Computed values

compound, symmetry, case, theory, remark, result
Ge (germanium), -, "Te_{Ge}, +1 charge state with 1 unpaired e⁻", HSE06 (partly with r2SCAN force constants) + T-matrix, "not checked against measurements; leaves out scattering by the defect's spin or reorientation; from a small supercell, whose images affect the defect strongly", "lowest resonant phonon-scattering frequency, sharp or broad, from the scattering phase shifts 1.9 THz"
alpha-quartz silicon(IV) oxide, -, "Cd_{Si}, charge +1, spin 3/2, about C1 symmetry, nucleus: O with 1 Si at 1.67 Å and 1 Cd at 2.36 Å, 2.78 Å from the atom with the most spin, mean of 2 alike", PBEsol on HSE06 geometries, "a lower, rearranged state exists", "a_iso(¹⁷O) -8.80 MHz; axial component of the ¹⁷O hyperfine tensor, (A∥ − A_iso)/2 -32.7 MHz; ¹⁷O NQCC -9.74 MHz; spin density integrated over the atom's Voronoi cell 0.677 electrons"
aqueous-phase silicon–nitrogen bond hydrolysis assisted by NH3 in silicon nitride modeled as the SiH(OH)2-NHSiH3 cluster, -, "3 added explicit waters, c(etchant) = 1 mol/L, along the associative path", ωB97M-V/C-PCM//B3LYP-D4, this method missed its lab check; ωB97M-V's Si-N barriers are far below those from measured etch rates, Gibbs free energy barrier at 25 °C (largest rise from the reactants or any preceding minimum) 60.7 kJ mol⁻¹; log10(k_Eyring/s⁻¹) per bond at 25 °C with 1 mol/L etchant 2.2
regular In-O bond near the interface of Al2O3 on In-terminated InP(001), -, "0.5 Å into the amorphous Al2O3 from interface 1, the upper cation-terminated (001) face of InP against Al2O3, total charge 0, reaction: In-O + H2 → In-H + H-O", RPBE, one path at one site in one model; the bonds that change differ from those named; may include a change elsewhere in the stack; not checked against measurements, energy of the initial state with respect to the neutral site plus free H2 0.92 eV; energy of the transition state with respect to the neutral site plus free H2 1.16 eV
clean θ-TaN(0001) slab terminated in Ta, -, "ordered monolayer of the phosphonic acid C4H11O3P (R-PO(OH)2 → RPO3H* + ½ H2, R = butyl), coverage 4.48 molecules nm⁻², 1 per surface cell", rev-vdW-DF2, not checked against measurements, surface work function prior to functionalisation 5.30 eV
monoclinic ZrO2, P21/c, "Zn on Zr's site, charge -2", HSE06 hybrid DFT, -, k_stretch(Zn–O) for the 2nd closest O atom to Zn 2.1 eV/Å²
Pt(CH2)(CH3)2Cp adsorbed on Pt(111), -, -, optB88-vdW//rev-vdW-DF2, "the same calculation in rev-vdW-DF2 missed its lab check; an adsorbate's ring lies on the surface, and has nearly left its metal; some starts fell apart, so it may be short-lived", "reaction energy of formation from solid platinum, gaseous CH4 and gaseous H2 6.93 eV"
elementary step *N2H4 → *NH2NH + *H on Rh(111) in the presence of 1.9 adsorbed MeCp per nm², -, surface cell area 1.57 nm², r2SCAN+rVV10//rev-vdW-DF2, not checked against measurements; the slab's lower magnetic state isn't used, "surface reaction energy ΔE, each adsorbate in its own cell -0.53 eV"
amorphous indium gallium zinc oxide with an atomic ratio of In:Ga:Zn = 3:1:2, -, "Ga atom (bonded to 4 O; 3.09 Å from the defect) at interstitial H (charge +1; as a hydroxyl; nearest metals Zn at 2.4 Å, Zn at 2.5 Å, Zn at 2.7 Å, Zn at 2.8 Å and Ga at 3.1 Å)", r2SCAN meta-GGA, "not checked against measurements; a learned potential made the glass; without the cell's charged background, about 0.2 eV higher per unit of positive charge; with the core hole its sign may differ", "initial-state ΔBE(Ga 1s) vs. the Ga mean in the defect-free film 0.11 eV; Ga 1s binding energy shift in the initial-state approximation, relative to the same atom without the defect 0.09 eV"
VSi2 (vanadium disilicide), P6_222, "S bound to the V vacancy, S adjacent to 6 Si and 1 V", r2SCAN meta-GGA, not checked against measurements, vacancy trapping energy of interstitial sulfur neglecting zero-point energy (positive when trapping is favorable) 3.58 eV; interstitial S–vacancy binding energy including zero-point energy (positive = attractive) 3.59 eV
BN, F-43m, "Be on B's site next to O on N's site, in its lowest form at each charge", DD-r2SCAN, not checked against measurements, lowest principal value of the force dipole tensor at defect charge q = 0 (positive when it dilates the crystal) 4.5 eV; second-largest principal component of the elastic dipole tensor for charge state 0 (positive if the defect expands the lattice) 6.3 eV; maximum eigenvalue of the elastic dipole tensor Pij for q = 0 (positive = expansive) 6.3 eV
gaseous SiF(SH), -, name: fluoro(sulfanyl)silicon, binary-encounter-Bethe (BEB) theory on G0W0 levels//ωB97X-D3(BJ), not checked against measurements, total electron-impact ionization cross section Q_ion(10 eV) 0.0422 Å²; total electron-impact ionization cross section Q_ion(12 eV) 0.587 Å²; total electron-impact ionization cross section Q_ion(15 eV) 1.61 Å²; total electron-impact ionization cross section Q_ion(20 eV) 3.51 Å²; total electron-impact ionization cross section Q_ion(30 eV) 6.10 Å²; total electron-impact ionization cross section Q_ion(50 eV) 8.00 Å²
monoclinic hafnium(IV) oxide, -, "W_{i}, spin state with total moment 1 μB for defect charge +1 and 0 μB for defect charge 0", HSE06 + one-dimensional multiphonon theory, "the spin is unsure; other routes probably dominate; such values missed their lab check badly, and real capture can be far faster", "direct nonradiative multiphonon electron capture cross section at T = 300 K, initial charge state +1 6e-15 cm²; direct nonradiative multiphonon electron capture cross section at T = 150 K, initial charge state +1 8e-15 cm²; direct nonradiative multiphonon electron capture cross section at T = 450 K, initial charge state +1 5.5e-15 cm²; direct multiphonon electron capture coefficient at 300 K for the defect in charge state +1 5.6e-08 cm³/s; activation energy of the electron capture cross-section near 300 K, charge state +1 -0.01 eV"
GaN (gallium mononitride), -, "As_{N}-Li_{Ga} complex, minimum-energy configuration at every charge state", HSE06 hybrid DFT, not checked against measurements, "min eig(Pij), elastic dipole tensor, q = -1, EF − E_VBM = 0 (positive for expansion) 11.4 eV; intermediate principal component of the defect elastic dipole in charge state -1, Fermi energy at the valence-band maximum, positive for a defect that expands the host 20.0 eV; largest principal elastic dipole component, q = -1, Fermi level referenced to and set at the VBM (positive sign for lattice dilation) 20.0 eV"
protolytic elimination of HCl from ZrCl2I2 + HI to form ZrClI3 in the gas phase, -, -, ωB97M-V//ωB97X-D3(BJ), this method missed its lab check on transition metals' reaction enthalpies, enthalpy change from reactants to products at 298 K 16.2 kJ mol⁻¹; reaction free energy ΔG at 100 °C and 1 bar 19.9 kJ mol⁻¹; reaction free energy ΔG at 200 °C and 1 bar 21.2 kJ mol⁻¹; reaction free energy ΔG at 300 °C and 1 bar 22.5 kJ mol⁻¹; reaction free energy ΔG at 400 °C and 1 bar 23.9 kJ mol⁻¹
formation of SiH* and iPr-amd* from SiHN(C(CH3)(NCH(CH3)2))(CH(CH3)2)* on the CoSi2(110) surface terminated by Co and Si atoms, -, "iPr-amd: N,N'-diisopropylacetamidinate", r2SCAN+rVV10//rev-vdW-DF2, not checked against measurements, "surface reaction energy ΔE, each adsorbate in its own cell -0.72 eV"
the reaction HCOOH* → HCO* + OH* on Ir(111) precovered with 1.9 (MeCp) per nm², -, 1.61 nm² cell, harmonic transition-state theory on r2SCAN+rVV10//rev-vdW-DF2, the same calculation in rev-vdW-DF2 missed its lab check on clean surfaces' barriers; any barrier to entering the layer is left out, "log10 of the reactive sticking probability at 300 °C, assuming no blocking by the layer -0.2"
reaction Ru(Me-amd)2(CO)2* → Ru(Me-amd)(CO)2* + Me-amd* on Ru(0001) precovered with 15.7 Zn per nm², -, "1.59 nm² cell, Me-amd: N,N'-dimethylacetamidinate", harmonic transition-state theory on r2SCAN+rVV10//rev-vdW-DF2, "the same calculation in rev-vdW-DF2 missed its lab check on clean surfaces' barriers; DFT didn't follow the whole path; may be too fast, as any rise to the separated fragments isn't counted", log10 kf(200 °C) in s⁻¹ 6.8; log10 kf(300 °C) in s⁻¹ 7.4; log10 kf(400 °C) in s⁻¹ 7.8; log10 of the reactive sticking coefficient at 300 °C -5.1
amorphous indium gallium zinc oxide with an atomic ratio of In:Ga:Zn = 2:1:3, -, "O atom (bonded to 1 In, 1 Ga and 2 Zn; 3.15 Å from the defect) at an O vacancy (charge +2; the missing O was bonded to 3 In and 1 Zn; nearest metals In at 2.2 Å, Zn at 2.4 Å, In at 2.4 Å, In at 2.5 Å and Zn at 2.8 Å)", HSE06 on r2SCAN geometries, such values missed their lab check; a learned potential made the glass, oxygen-17 quadrupolar coupling C_Q 3.28 MHz
CH3CHCHC(CH3)O adsorbed on the (10-11) facet of Ni2Al3 with Al as the terminating layer, -, -, RPBE//rev-vdW-DF2, the same calculation in rev-vdW-DF2 missed its lab check, E_ads (negative if bound) -2.00 eV; E_f [CH4(g)/H2O(g)/H2(g) reference] 3.96 eV
polar orthorhombic (Pca21) Hf0.5Zr0.5O2 with Y on 6.25% of the cation sites and W on 3.12% of the cation sites, -, "stress-free, one quasi-random Zr15Hf14Y2WO64 cell, uniform polarization reversal with the polar and spacer layers swapping roles", HSE06 on r2SCAN+rVV10 geometries, -, calculated Eg (at the transition state) 4.3 eV
amorphous In-Ga-Zn oxide (In:Ga:Zn = 1:3:6), -, "Ga atom (with a share of the trapped electrons; neighbours O at 1.87, 1.99, 2.00 and 2.07 Å; nearest metal Ga at 2.47 Å; 2.6 Å from the defect) at interstitial H (charge -1; as a hydroxyl; nearest metals Zn at 2.4 Å, In at 2.6 Å, Ga at 2.6 Å, Ga at 2.6 Å and Zn at 2.7 Å)", r2SCAN meta-GGA, "a learned potential made the glass; metals trap two of the electrons, and in HSE06 such forms are almost never as stable as charge +1", ns(defect) − ns(no defect) within the same atom's sphere 0.05
clean Si(001)-(2×1), -, "reaction GeH3CH3(g) → GeH2CH3* + H* (dissociative adsorption) at facing atoms of two dimer rows (bare Si and bare Si), 2.36 nm² surface cell", r2SCAN+rVV10, "not checked against measurements; a state with two lone dangling bonds may have a lower, spin-polarized form", "energy of reaction, from isolated reactants to product -2.29 eV"
Mo(PhEt)2 adsorbed on Mo(111), -, PhEt: ethylbenzene, detailed balance with unit sticking on rev-vdW-DF2, "this method missed its lab check on binding energies; an adsorbate's ring lies on the surface, and has nearly left its metal; some starts fell apart, so it may be short-lived", "desorption rate constant at 200 °C, log10(k/s⁻¹) -10.8; desorption rate constant at 300 °C, log10(k/s⁻¹) -5.8; desorption rate constant at 400 °C, log10(k/s⁻¹) -2.3"
"interstitial Ag atom in amorphous hydrogenated silicon nitride, a-SiN:H, containing 20 at.% H", -, "+1 charge state, average over supercells", r2SCAN meta-GGA, the glass is a bond-switching model; the guest binds to a flaw of the glass in some cells, "Ag Bader charge, initial configuration of migration 0.56 e; M_tot at the migration IS 0.0 Bohr magnetons; nearest-neighbour distance of Ag in the initial state of migration 2.07 angstrom; distortion energy of the amorphous matrix in the initial state of migration 0.35 eV"
aqueous cleavage of the Si-Si bond of SiH2(NH2)-SiH3 (a cluster model of silicon-rich nitride) by water, -, "extra explicit H2O: 3, medium: pure water, mechanism: associative", r2SCAN-D4/SMD//B3LYP-D4, this method missed its lab check; the change with temperature is unreliable, log10 of the Eyring rate constant per bond (s⁻¹) in pure water at 80 °C 2.7; log10 of the Eyring rate constant per bond (s⁻¹) in pure water at 160 °C 3.1
"cleavage of the ring–SiI3 bond in cyclo[C(CH3)(SiI3)CHCHCHCH]*, giving (MeCp)* and SiI3*, on the (210) face of HfSi terminated by Si (axes b < c < a)", -, -, r2SCAN+rVV10//rev-vdW-DF2, the same calculation in rev-vdW-DF2 missed its lab check; an adsorbate has partly split; it probably has a faster way to split; further bonds break past the saddle, forward activation barrier from the adsorbed reactant 0.60 eV
a bilayer of GaSe-type Ga2SSe (S-Ga-Ga-Se from the bottom) on ZrS2 in AbC BccB stacking, -, "sites lettered from the bottom, anions in capitals, strained to a common lattice", HSE06-D3(BJ) on r2SCAN+rVV10 geometries, "not checked against measurements; sensitive to the layer spacing, which this method didn't relax", energy relative to AbC AbbA stacking 20.69 meV per unit cell
"chlorinated α-Al2O3(0001), with 5.1 terminal Cl and 5.1 bridging OH per nm²", -, "recoil ejection of Cl from the surface, PKA: outermost Cl with 1 Cl–Al bond to the surface, direction: outward normal, cell: 1.37 nm², temperature: 0 K", HSE06 on r2SCAN geometries, not checked against measurements, rigid dissociation energy for loss of neutral Cl (no atoms relaxed) 5.33 eV
"β-Si3N4(0001) (F: 6.0 nm⁻², NH: 6.0 nm⁻²)", -, "etch step (*N)2SiF2 + CH3F(g) → (*N)SiF3 + *N(CH3) (CH3F breaking the Si-N back bond; once the site has reacted with 1 HF; the site also has a dative bond to *NH2), 1.50 nm² surface cell", r2SCAN+rVV10, not checked against measurements; other bonds change too, energy change on forming the product from the separated reactants at the most favourable site identified -0.27 eV
P_Al at the Σ5 (210)[001] STGB of CsCl-type RuAl, -, 1.19 nm² per solute atom, r2SCAN meta-GGA, not checked against measurements; the host has moments that may be an artifact, "Rice-Wang embrittlement energy per solute atom, signed negative for embrittlers and positive for cohesion enhancers, solute not redistributed after cleavage 0.45 eV; W_sep(segregated) − W_sep(clean), as-cleaved solute position 0.06 J/m^2; surface binding energy of the solute with respect to a substitutional site in bulk RuAl, solute left in place on cleavage, negative for binding -0.39 eV"
HfSiO4 (hafnium(IV) silicate), I4_1/amd, "Al_{Si}-Ti_{Hf} complex, charge +1, spin 1, about C1 symmetry, nucleus: Si with 4 O at 1.60 to 1.65 Å, 3.47 Å from the atom with the most spin", PBEsol on HSE06 geometries, -, spin density integrated over the atom's Voronoi cell -0.002 electrons